First-principles data

Compound; Symmetry; System; Theory; Remark; Result
CoSi thermal ALD with alternating Co(CO)3(NO) and SiH3CH3 pulses, Co(CO)3(NO) first, on CoSi(100) with mixed Co–Si termination; -; doses: 10 Pa for 2 s then 100 Pa for 10 s, with 5 s purges; a mean-field microkinetic model on optB88-vdW//rev-vdW-DF2 (worse than guessing on published processes); "this model missed its lab check; growth from the precursor alone may be false; the model has no sink for the precursor's carbon, so any that stays limits growth; saturation is unsure, as dense layers rebuild the surface; self-limited growth, off the film's composition, with solid C favoured; the amount may depend on the film's assumed reach"; "net number of Co atoms deposited per unit area per cycle at 400 °C 27 atoms/nm²; net number of Si atoms deposited per unit area per cycle at 400 °C 54 atoms/nm²"
alpha-Al2O3; R-3c, No. 167; As-for-O substitution, with the pure elements as reservoirs; rev-vdW-DF2 with HSE06 band edges; not checked against measurements; "E_form (EF at midgap) 12.63 eV; thermodynamically stable charge state at EF = E_VBM + Eg/2 0.00 e"
O migration along the hcp Ru (11-21)[1-100] symmetric tilt GB; -; -; r2SCAN meta-GGA; this method missed its lab check; energy of the segregated solute minus that at its most stable site in bulk Ru -0.60 eV
rutile TiO2 with 4 interstitial H and 1 Ti vacancy in 8 formula units; -; lowest arrangement found, stress-free, space group P1, the ideal rutile cell's axes a ≤ b; r2SCAN+rVV10; "this method missed its lab check; undoped rutile TiO2 comes out much too soft"; "soft-mode frequency along the a axis 84 cm⁻¹; ω_soft (E ∥ b) 84 cm⁻¹; wavenumber of the soft transverse optical phonon polarised along c 137 cm⁻¹; fractional soft-mode contribution to ε_ion along a 0.24; soft-mode share of the b-axis lattice permittivity 0.42; soft-mode fraction of the ionic dielectric constant along c 0.15"
pre-reaction complex of the gas-phase ligand exchange TaF5 + SiH3N(CH3)2 → Ta(N(CH3)2)F4 + SiH3F; -; singlet; ωB97M-V//ωB97X-D3(BJ); not checked against measurements; H_rel (298 K, separated reactants as zero) -125.5 kJ mol⁻¹
rhombohedral YOF; R-3m; P on O's site; DD-RSH-CAM; "the host's gap may be too wide; this method missed its lab check"; "charge-state transition level (+1/+3) referenced to the VBM 4.29 eV; charge-state transition level (+1/+3) under the CBM 4.23 eV; charge-state transition level (−1/+1) referenced to the VBM 4.59 eV; charge-state transition level (−1/+1) under the CBM 3.94 eV"
diamond cubic Si; -; Pt interstitial defect; HSE06 hybrid DFT; this charge state isn't settled; "distance between Pt and its nearest neighbor Si in the +2 charge state 2.36 angstrom; distance between Pt and its nearest neighbor Si in the +1 charge state 2.39 angstrom"
a shorted capacitor of wurtzite GaN (0001) between C-ended TaC(111) electrodes; -; 8 cation planes thick, rock-salt TaC strained to fit the film, single domain, at the interface that the polarization points away from; r2SCAN+rVV10; "not checked against measurements; an interface reacted"; "surface density of contacts between the film's N and the electrode's C 11.4 per nm²; minimum distance between N in the film and C in the electrode 1.39 angstrom; avg. contact length, film N to electrode C 1.39 angstrom; surface density of contacts between the film's Ga and the electrode's C 34.2 per nm²; minimum distance between Ga in the film and C in the electrode 2.01 angstrom; avg. contact length, film Ga to electrode C 2.01 angstrom"
aqueous species Co(C6H4O2)(OH)(H2O)⁻; -; "distorted tetrahedral, quartet, ligand bound by 2 phenolic O; ligand, in any protonation state: catecholate"; ωB97M-V/SMD//B3LYP-D4 with no outer waters; -; "Wiberg bond order from Co to the ligand's phenolic O 0.27; Co–hydroxido Wiberg BO 0.37; WBI for the Co–O_water bond 0.16"
single Fe adatom on freestanding 1H-MoS2 monolayer with a vertical O_S + O_S substitutional pair; -; -; RPBE on r2SCAN+rVV10 geometries; "the same calculation in r2SCAN+rVV10 missed its lab check; a site away from the opening is lower"; "binding energy at the most stable site, relative to the free atom (positive = bound) 1.37 eV; energy at the most stable site relative to an adatom on the pristine sheet 0.20 eV"
TiCl(ads) → Ti(ads) + Cl(ads) on γ-TiAl(110) (Al-terminated); -; -; harmonic transition-state theory on r2SCAN+rVV10//rev-vdW-DF2; "the same calculation in rev-vdW-DF2 missed its lab check on barriers; the energy of spin polarization is rev-vdW-DF2's; the slab's lower magnetic state isn't used"; "log10 of the forward rate constant in s⁻¹ at 200 °C 0.6; log10 of the forward rate constant in s⁻¹ at 300 °C 2.6; log10 of the forward rate constant in s⁻¹ at 400 °C 4.0; log10(k_rev/s⁻¹) at 300 °C, per site at unit coverages 11.8"
GaAs; F-43m, No. 216; "full 60° dislocation, Burgers vector 1/2⟨110⟩, line along ⟨110⟩, glide plane (111), core structure: Ga core: glide set, with a 5/7 ring and a single period; As core: glide set, with a 5/7 ring and its core atoms paired along the line, dipole array with cores 20 Å apart"; dielectric-dependent r2SCAN hybrid on r2SCAN geometries; not checked against measurements; mean line energy of the As and Ga cores, including core and elastic contributions 1.012 eV/Å
clean (10-10)-oriented AlN surface; -; "Al atom (in AlCl2; bonded to 2 Cl, and to 2 N and Al of the surface) of reacted AlCl3 (split into AlCl2 (on Al and N) and Cl (on Al)), coverage 1.08 per nm²"; r2SCAN ΔSCF on r2SCAN+rVV10 geometries; "its lab check passed, but had no case like this; other products may be lower"; "Al 2p3/2 relative binding energy (substrate line set to zero) 2.36 eV; Al 2p3/2 core-level shift excluding final-state screening, relative to the same line of the substrate 2.20 eV; final-state contribution to the Al 2p3/2 core-level shift relative to the substrate peak 0.16 eV"
zincblende Al0.67Sc0.33N with 6.25% Ti and 2.08% charge-compensating vacancies on the cation sublattice; -; stress-free, one quasi-random Al28Sc16Ti3N48 cell; r2SCAN+rVV10; not checked against measurements; cell length a 4.553 angstrom
clean Si(001)-(2×1) surface with one Sb substituted just below the reaction site; -; reaction SiH4(g) → SiH3* + H* (dissociative adsorption) at the two atoms of one dimer (bare Si and bare Si), 2.36 nm² cell; transition-state theory on r2SCAN+rVV10; "this method missed its lab check on barriers; a barrierless path may exist; its electronic state is in doubt"; log10 of the surface reaction rate constant in s⁻¹, starting from the adsorbed state, at 800 °C 10.5
B1 MgO; -; Zn interstitial defect, charge +2, no free-carrier scattering, 1e20 defects/cm³; r2SCAN + T-matrix and Boltzmann transport; "this method missed its lab check on dopants that give free carriers; the defect's scattering is probably a little low"; "average inverse relaxation time for phonon-defect scattering at 2 THz (force-constant change ΔK only) 500 ns⁻¹; average inverse relaxation time for phonon-defect scattering at 3 THz (force-constant change ΔK only) 640 ns⁻¹; average inverse relaxation time for phonon-defect scattering at 4 THz (force-constant change ΔK only) 540 ns⁻¹; average inverse relaxation time for phonon-defect scattering at 6 THz (force-constant change ΔK only) 350 ns⁻¹; average inverse relaxation time for phonon-defect scattering at 8 THz (force-constant change ΔK only) 190 ns⁻¹; average inverse relaxation time for phonon-defect scattering at 12 THz (force-constant change ΔK only) 310 ns⁻¹"